Crystal, Space group, Case, Method, Remark, Result
B3 AlAs, -, "Sn at the Al position, in its lowest form at each charge", r2SCAN, not checked against measurements, "relaxation volume (charge state +1, electron reservoir at the VBM) 9.9 Å³; Ω_rel for q = +1 with E_F at the conduction-band minimum 6.8 Å³; formation energy shift per percent of tensile biaxial (001) strain, q = +1, at E_F = E_V -49 meV/%; first derivative of the defect formation energy with respect to tensile strain, [110] uniaxial stress, q = +1, Fermi level pinned at the top of the valence band -24 meV/%"
Ge(100)-(2×1) surface with one OH and one H per dimer (all OH on the same side of the dimer row), -, "etch step (*Ge)2(*GeH)Ge(OH) + HBr(g) → (*Ge)(*GeH)GeBr(OH) + *GeH (HBr breaking the Ge-Ge back bond), at the Ge that starts bonded to O at 1.80, Ge at 2.44, Ge at 2.45 and Ge at 2.52 Å, whose 2.44 Å bond breaks, 1.28 nm² cell", r2SCAN+rVV10, "its k-points omit Γ, so the gap may be too wide", "energy of the highest occupied state of the initial slab, referenced to vacuum -5.08 eV; slab conduction band minimum (CBM) including surface states, relative to vacuum, before reaction -3.68 eV; vacuum-referenced energy of the slab's highest occupied state after reaction and desorption of any volatile product -5.41 eV; lowest unoccupied energy level of the slab relative to vacuum after the reaction step and removal of any gaseous product -3.99 eV"
gaseous AuBr3, -, name: gold tribromide, binary-encounter-Bethe (BEB) theory on G0W0 levels//ωB97X-D3(BJ), not checked against measurements, electron-impact ionisation rate coefficient for Maxwellian electrons at kT = 2 eV 5.8e-16 m³/s; electron-impact ionisation rate coefficient for Maxwellian electrons at kT = 3 eV 4.8e-15 m³/s; electron-impact ionisation rate coefficient for Maxwellian electrons at kT = 5 eV 3e-14 m³/s; electron-impact ionisation rate coefficient for Maxwellian electrons at kT = 10 eV 1.4e-13 m³/s
BF* → B* + F* on Pt(111), -, -, rev-vdW-DF2, -, "breaking B-F bond distance at the TS 2.46 angstrom; imaginary frequency of the transition state (magnitude, rigid slab) 87 cm^-1; net atomic Bader charges summed over the adsorbate in the transition state 0.32 e; zero-point vibrational energy correction to the forward reaction barrier -0.03 eV"
SiHF* → SiF* + H* on Co/Si-terminated CoSi₂(110), -, -, rev-vdW-DF2, not checked against measurements, energy of reaction with all species adsorbed separately -0.45 eV
Co, Fm3̄m, "in tension along [111], other stresses relaxed", PBEsol, -, true stress at 1% elongation 4.01 GPa; true stress at 2.5% elongation 9.46 GPa; true stress at 5% elongation 17.3 GPa; true stress at 7.5% elongation 24.0 GPa; true stress at 10% elongation 29.4 GPa
"amorphous multicomponent oxide with In, Ga and Zn cations in a mole ratio of 1:3:6", -, "O atom (bonded to 1 Ga and 2 Zn; to 1 In, 1 Ga and 2 Zn without the defect; 3.07 Å from the defect) at an O vacancy holding one H (charge +1; as H on metal; the missing O was bonded to 1 In, 1 Ga and 2 Zn; nearest metals Zn at 1.9 Å, Zn at 2.0 Å, Ga at 2.4 Å, In at 2.4 Å and Zn at 2.9 Å)", r2SCAN, such values missed their lab check; a learned potential made the glass, ¹⁷O quadrupolar coupling constant C_Q 5.05 MHz; quadrupolar asymmetry parameter η_Q 0.31
"the aqueous oxidation of the Si-Si bond of SiF-Si at a corner of a ten-atom cage cut from silicon and capped with H, as on a (111) face (a cluster model of silicon) by H2SO5", -, "3 further explicit waters, etchant at 1 mol/L, its parts already together, one-step oxidation", r2SCAN-D4/SMD//B3LYP-D4, this method missed its lab check; the change with temperature is unreliable, common logarithm of the transition-state theory (TST) rate per bond per second with 1 molar pre-associated etchant at 80 °C 0.1; common logarithm of the transition-state theory (TST) rate per bond per second with 1 molar pre-associated etchant at 130 °C 0.4
atomic carbon incorporated interstitially just below the Al-terminated (110) facet of Al₃Ti, -, "1.4 C atoms/nm², most stable site up to 2.15 Å deep", RPBE on rescaled rev-vdW-DF2 geometries, the same calculation in rev-vdW-DF2 missed its lab check on pure metals, C absorption energy relative to CH₄(g) − 2 H₂(g) (negative if exothermic) 1.59 eV; relative energy vs. surface C -0.96 eV
O at an interstitial site in amorphous In-Ga oxide (In:Ga = 1:1 at. ratio), -, "at a site where it rests at charge 0 as a peroxide ion, with O bonded to Ga at 1.91 Å, In at 2.38 Å, and O bonded to In at 2.12 Å, In at 2.13 Å, Fermi level at the conduction band minimum, against ½O2", r2SCAN, "a learned potential made the glass; not checked against measurements, and a related check on crystals missed; a single hole may be bound too weakly; one site in one model", E^f (q = -1) 0.45 eV
gas-phase abstraction Ru(EtCp)(dmpd) + F → Ru(CH3C(CH2)CHC(CH2)CH2)(EtCp) + HF, -, "dmpd: 2,4-dimethylpentadienyl", PW6B95-D3(BJ)//ωB97X-D3(BJ), the same calculation in ωB97M-V missed its lab check on activation energies, "Δ‡H at 298 K (doublet PES, referenced to separated reactants) -125.9 kJ mol⁻¹"
Zn₂SnO₄ (P₄₁₂₂) with 6.25% of the Zn sites occupied by Mo (1.5×10²¹ cm⁻³), -, "periodic array of neutral dopants, site beside 6 O, at the undoped r2SCAN lattice, site symmetry 2", r2SCAN, not checked against measurements, mean bond distance between the molybdenum atom and its first neighbours 2.118 angstrom; smallest first-neighbour distance around molybdenum 2.093 angstrom; longest bond length around Mo 2.143 angstrom; off-site displacement of the molybdenum atom 0.07 angstrom; total magnetic moment per dopant 3 Bohr magnetons; avg. NN bond length of the replaced host atom (undoped) 2.123 angstrom
"hydroxylated α-cristobalite SiO₂(101) (single silanols, 4.9 OH/nm²)", -, "reaction O-Zr(MeCp)2(OMe)* + H2O → O-Zr(MeCp)2(OH)* + MeOH (co-reactant's ligand exchange; following O-H* + Zr(MeCp)2Me(OMe) → O-Zr(MeCp)2(OMe)* + CH4; the grafted Zr is bonded to one O of the surface), 1.63 nm² cell", r2SCAN+rVV10, -, "Hirshfeld net atomic charge of the reacting hydrogen in the activated complex 0.08 e; vacuum-referenced highest occupied level of the reacted slab once any volatile product has desorbed -5.62 eV; slab LUMO energy relative to vacuum after the reaction step (any gaseous product removed) -1.36 eV; Δμ_z per cell (z outward, surface after the step minus surface before, any gaseous product removed) -0.02 e Å"
A-La₂O₃, -, Cu at the La position, HSE06, -, "d_NN(Cu–O) at q = -2 1.85 angstrom; Cu off-site displacement, q = -2 1.06 angstrom; d_NN(Cu–O) at q = -4 2.20 angstrom; Cu off-site displacement, q = -4 1.66 angstrom"
SiC, P63mc, "Ga on Si's site at the C core of the Frank partial of vacancy type, 4H polytype, Burgers vector 1/4[0001], line along ⟨11-20⟩, fault plane (0001), lowest core structure found, one defect per 12.3 Å of line", dielectric-dependent r2SCAN hybrid on r2SCAN geometries, "the same calculation in r2SCAN missed its lab check in Si; the clean core has a lower form, which was corrected for", "defect–dislocation interaction energy at defect charge q = -1, with attraction counted as positive 0.87 eV"
the reaction AlH(EtCp)* → Al(EtCp)* + H* on Al/Ir-terminated IrAl(110), -, -, harmonic transition-state theory on rev-vdW-DF2, "this method missed its lab check on barriers; an adsorbate's ring lies on the surface, and has nearly left its metal; DFT didn't follow the whole path", log₁₀ of the forward rate constant k_f (s⁻¹) at 200 °C 6.2; log₁₀ of the forward rate constant k_f (s⁻¹) at 300 °C 7.3; log₁₀ of the forward rate constant k_f (s⁻¹) at 400 °C 8.2
vacant O site with H introduced at the defect near the boundary between Al₂O₃ and (001)-oriented Ge, -, "0.4 Å into the amorphous Al2O3 from interface 1, the upper (001) face of Ge against Al2O3", HSE06, one site in one model; its rebonding leaves an atom further out short of a bond, "net spin moment of the cell at charge 0 1 Bohr magnetons; H–Ge bond length, the shortest bond of the H atom, in charge state 0 1.527 angstrom; atomic charge of H in the intrinsic atomic orbital basis, charge state 0 -0.01 e; max. Hirshfeld spin per atom (Ge, q = 0) 0.39 Bohr magnetons"
H interstitial in amorphous In-Sn-Zn-O (In:Sn:Zn = 1:1:1), -, mean over sites, HSE06 (relaxed in HSE06), "a learned potential made the glass; probably too shallow; leaves out levels buried in the valence band, so may be too shallow", "ε_occ(H) − E_CBM, q = -1 -1.70 eV"
In-Zn-O in the amorphous phase (In:Zn at. ratio 1:5), -, "O atom (bonded to 1 In and 3 Zn; 3.07 Å from the defect) at an O vacancy (charge +2; the missing O was bonded to 1 In and 2 Zn; nearest metals In at 2.1 Å, Zn at 2.3 Å, Zn at 2.4 Å, Zn at 3.1 Å and Zn at 3.1 Å)", r2SCAN, such values missed their lab check; a learned potential made the glass, ¹⁷O quadrupolar coupling constant C_Q 4.17 MHz; quadrupolar asymmetry parameter η_Q 0.49
AlH(CH3)2 adsorbed on Al/Ni-terminated NiAl(110) precovered with 3.7 (Cp) per nm², -, 1.64 nm² cell, optB88-vdW//rev-vdW-DF2, "the same calculation in rev-vdW-DF2 missed its lab check on clean surfaces; the layer rearranges into a higher form than its reference, and a lower one may exist; the clean surface's cell may differ in width", shift in adsorption energy vs. the clean surface (positive if weaker) 0.38 eV
surface reaction cyclo[CH(CH₃)CH₂CH₂CH₂CH₂](ads) → cyclo[C(CH₃)CH₂CH₂CH₂CH₂](ads) + H(ads) on Rh(100), -, -, rev-vdW-DF2, this method missed its lab check, "E_a from the adsorbed reactant 0.62 eV; transition-state level on the energy profile, with the gas-phase reactant as zero -0.16 eV"
sapphire (Al₂O₃), -, "Os at the Al position, charge +2, spin 3/2, about C3 symmetry, nucleus: O with 3 Al at 1.92 to 2.11 Å and 1 Os at 1.96 Å, 1.96 Å from the atom with the most spin, mean of 3 alike", PBEsol on HSE06 geometries, -, isotropic ¹⁷O hyperfine constant A_iso -1.21 MHz; anisotropic part b of the ¹⁷O hyperfine interaction (A∥ = a_iso + 2b) 2.79 MHz; spin-up minus spin-down electron count in the atom's Voronoi cell 0.106 electrons
zinc-blende CdTe, F-43m, "vacancy of Cd next to a vacancy of Te, charge 0, atom: Cd with 3 Te at 2.76 to 2.78 Å, 3.5 Å from the defect", r2SCAN ΔSCF, "such values missed their lab check, which had only other elements", Cd 3d core-level shift relative to the perfect crystal 0.53 eV; initial-state contribution to the Cd 3d core-level shift relative to the perfect crystal 0.45 eV; final-state relaxation contribution to the Cd 3d BE shift from the perfect-lattice value 0.08 eV
wurtzite GaN, P6₃mc, "F at the N position neighboring Fe at the Ga position, in its lowest form at each charge", HSE06, not checked against measurements, "lowest diagonal component of the elastic dipole tensor in its principal axes, for charge state +1 and a Fermi level at the valence band edge (positive if it swells the crystal) 7.2 eV; intermediate principal value of the elastic dipole tensor (positive = expansive) for charge state +1, Fermi level at the VBM 10.6 eV; P_1 in the +1 charge state for E_F = E_v (elastic dipole principal values ordered P_1 ≥ P_2 ≥ P_3, positive for dilatation of the crystal) 11.6 eV"